First-principles data

Nb at the (11-21)[1-100] symmetric tilt grain boundary in hcp Ru, substituting on the most open Ru site, one solute atom per 0.84 nm² | DFT-r2SCAN (remark: this method missed its lab check) | E$_{seg}$ relative to a substitutional site in bulk Ru (negative if bound): -0.36 eV